Formula, System, Method, Remark, Result
"Al(NEt2)3 adsorbed on hydroxylated α-Al2O3(0001), with 15.3 bridging OH per nm²", "adsorbed as the whole molecule, 0.73 per square nanometre", r2SCAN+rVV10, a bond of the surface opens, "shortest bond from adsorbate Al to surface O 1.91 Å; length of the shortest O-H···N H-bond, measured from the surface H atom to the acceptor 1.81 Å; largest Al-N bond length change upon adsorption 0.116 Å; largest C-N bond length change upon adsorption 0.024 Å; maximum change in C–C bond length upon adsorption 0.010 Å"
AlMe3 adsorbed on amorphous SiO2 with 2.1 OSiMe3 and 2.1 OH per nm², "adsorbed as the whole molecule, 0.69 per square nanometre", r2SCAN+rVV10, "distant slab atoms move, so it may depend on the cell's size; one small patch, and a learned potential made the glass; the surface is metastable, as it has a lower form", shortest bond from adsorbate Al to surface O 2.01 Å; largest Al-C bond length change upon adsorption 0.031 Å